compound, symmetry, theory, remark, calculated band gap with spin-orbit coupling [eV]
K₂MgZrMo₄O₁₆, #12, DFT-HSE06, -, 4.63
Au2SbTe, R3m, DFT-r2SCAN, -, 0.00
Pa₂NpO₆, #164, DFT-r2SCAN, -, 0.00
Ca₂SnN₂, #64, DFT-r2SCAN, -, 0.00
CaIr₂GaP, #129, DFT-HSE06, -, 0.00
VPt₇, #139, DFT-r2SCAN, -, 0.00
Ni₄PdAu, #216, DFT-r2SCAN, -, 0.00
Nd₃Ir₄Ge₁₃, #223, DFT-r2SCAN, 4f levels left out, 0.00
CrPd₁₄Sn, #123, DFT-r2SCAN, -, 0.00
Ag₄CuTe₃Se₈, #12, DFT-r2SCAN, -, 0.00
LiHgBi, #216, DFT-HSE06, -, 0.00
NbPdPt₂, #59, DFT-r2SCAN, -, 0.00
Mn2FeTa6O18, C2/m, DFT-HSE06, -, 2.67
Ta₂Mo₉, #12, DFT-r2SCAN, -, 0.00
AuInTe₂, #115, DFT-HSE06, -, 0.00
CaPd₄CuSn₂, #166, DFT-r2SCAN, -, 0.00
HfPd₂Pt, #123, DFT-r2SCAN, -, 0.00
ScRuRhSb, #216, DFT-r2SCAN, -, 0.00
CaLaBiO, #129, DFT-HSE06, -, 0.00
Ti2MnPt3, P4/mmm, DFT-r2SCAN, -, 0.00
TiIrP, P21/m, DFT-r2SCAN, -, 0.00
NiIr2O6, P321, r2SCAN+U, -, 0.00
YPt₃Ga₃, #148, DFT-r2SCAN, -, 0.00
Ta4NiAs, I422, DFT-r2SCAN, -, 0.00
K3NpZr2S6, C2/m, DFT-r2SCAN, -, 0.00
Pd8AuGa2, C2/m, DFT-r2SCAN, -, 0.00
Sc2Ir3Si, P63/mmc, DFT-r2SCAN, -, 0.00
La2SbAs, R-3m, r2SCAN+rVV10, -, 0.00
Pb₄AsPCl₂, #10, DFT-HSE06, -, 0.00
CaPd₃Pt₂, #191, DFT-r2SCAN, -, 0.00
SmRh₂Sn₄, #62, DFT-r2SCAN, 4f levels left out, 0.00
AgSnTeSe, #166, DFT-HSE06, -, 0.00